DFT results

r2SCAN+rVV10 predicts that orthorhombic Sn₃Sr₂Li (Pmmn, No. 59) has a magnetization M of 0.00 μ_B/atom. r2SCAN meta-GGA gives Sm3AgSnS7 (P63) (remark: 4f levels left out) a calculated E_gap of 2.20 eV. r2SCAN meta-GGA gives rhombohedral KSiBH₆ (R3m, No. 160) a magnetization M of 0.00 μ_B/atom. DFT (PBEsol) predicts that tetragonal RuNaAs (P4/nmm, No. 129) has a minimum eigenvalue of the electron-phonon resistivity tensor ρe-ph at room temperature of 15.92 micro-ohm cm, a resistivity anisotropy ρ_max/ρ_min of 27.67, a phonon-limited electrical resistivity at 77 K from the Ziman formula of 3.61 micro-ohm cm, a phonon-limited TCR at room temperature of 0.36 % per K, a Drude relaxation time at room temperature of 25.9 fs and a plasma frequency (PBEsol) of 2.84 eV.